Calculated properties

Crystal  Space group  Theory  Calculated band-gap energy [eV]
Y2ScGaN4  R3m  optB88-vdW  0.64